DFT results

LDA gives W2TcAlSi5 [I4mm] a depth of absorption at 30.4 nm by TDDFT of 29.6 nm, a depth of absorption at 58.4 nm by TDDFT of 14.7 nm, a reflectance at 30.4 nm by TDDFT of 0.19 % and a reflectance at 58.4 nm by TDDFT of 39.6 %.

r2SCAN gives GeS [R3m] a magnetic moment of 0.00 μB per atom.

HSE06 gives KF3 [I4/mcm] a formation energy of -1.32 eV per atom.

r2SCAN gives Ca2NbO3N [Pca21] a formation energy of -2.73 eV per atom.

r2SCAN predicts that LiTh3AsO5 [P4/nmm] has a volume of 15.8 Å³ per atom.

r2SCAN+rVV10 predicts that RbCuTe2 [P4/nmm] has a width of the clear window above the lowest plasmon of 0.44 eV, a width of the hyperbolic range of photon energy of 1.91 eV, a chroma C* of 32, a lightness L* of 73, a redness a* of -7 and a yellowness b* of 31.

HSE06 gives Li6CaCd2O6 [R-3] a calculated least direct gap of 4.43 eV.

r2SCAN+rVV10, from the Fermi surface predicts that K2NbMo5S6 [Pm] has a mean plasma frequency of 1.92 eV.

r2SCAN+D4 gives HgBrF [P-3m1] a density of 5.94 g/cm³ and an energy above competing phases of 81 meV/atom.

HSE06 gives double perovskite Cs2KBiF6 a calculated band gap of 6.29 eV.

phonons alone in r2SCAN, at 300 K predicts that PtCd4 [Im-3m] has a mean free path of electrons at 300 K in r2SCAN of 18.8 nm.

r2SCAN+rVV10 with independent particles and HSE06's gap predicts that 1T-SnS2 has an electronic permittivity by independent particles of 6.98, a spread of the onset of absorption between polarisations of 0.04 eV, a limiting solar efficiency of a film 500 nm thick of 6.2 % and an absorption coefficient at 589 nm of 0.00 per μm. In the lab, SnS2 (P-3m1) shows an electronic permittivity of 5.7 (along c, infrared reflectivity).

PBEsol gives Ru2VSi [Fm-3m] a largest atomic moment of 0.74 μB, a magnetisation of 0.00 T, a size of the spin polarisation at Fermi level of 0.0 % and a lead of parallel spins over the best other order of -13 meV per magnetic atom.

r2SCAN predicts that Ni2CoO4 [Cmmm] has a density of 6.03 g/cm³, an energy above competing phases of 87 meV/atom, a cohesive energy of 4.78 eV/atom and a states at Fermi level of 0.42 per eV per atom.

PBEsol predicts that ReGa [P63/mmc] has a phonon-limited resistivity at 300 K along the best direction of 42.11 μΩ cm, a ratio of the highest to the lowest resistivity by direction of 1.15 and a resistivity at 300 K of a square wire 8 nm wide of 62.8 μΩ cm.

r2SCAN predicts that Na2HPO4 [Pmn21] has a density of 2.27 g/cm³, an energy above competing phases of 27 meV/atom and a cohesive energy of 4.55 eV/atom. In the lab, Na2HPO4 (nahpolite, P21/m) shows a density of 2.58 g/cm³.